Simulation summary

According to GGA-PBEsol, TaNb2P3 in Cm (-1.5% uniaxial strain along [010]) has a distance from Nb to its farthest first-shell neighbor of 2.520 Å and an average transverse strain of 0.479 %.
At the GGA-PBEsol level, Nb3CrN4 in Imm2, No. 44 (pressure: 6 GPa) shows a distance from Nb to its farthest first-shell neighbor of 2.233 Å and a change in cell volume of -1.704 %.
According to r2SCAN meta-GGA, ordered Ta0.5Nb0.5P in Imm2, No. 44 ((001) in-plane biaxial strain of +0.5%) has a distance from Nb to its farthest first-shell neighbor of 2.548 Å and a strain along the (001) plane normal of -0.393 %.
At the GGA-PBE level, Ta2NbWO8 in C2/m, No. 12 ((001) in-plane biaxial strain of +1.2%) shows a distance from Nb to its farthest first-shell neighbor of 2.111 Å and a strain along the (001) plane normal of -1.456 %.
According to GGA-PBEsol, HfZr2NbN4 in Cmmm, No. 65 has a distance from Nb to its farthest first-shell neighbor of 2.280 Å.
At the GGA-PBEsol level, Y2TaNbO8 in C2 shows a distance from Nb to its farthest first-shell neighbor of 1.938 Å.
According to GGA-PBEsol, RuV2NbO8 in Cm, No. 8 (+2.25% [001] uniaxial strain) has a distance from Nb to its farthest first-shell neighbor of 2.269 Å and an average transverse strain of -0.611 %.
According to GGA-PBEsol, Ti5NbN6 in C2/m (-3% biaxial strain in the (001) plane) has a distance from Nb to its farthest first-shell neighbor of 2.170 Å and a strain along the (001) plane normal of 2.027 %.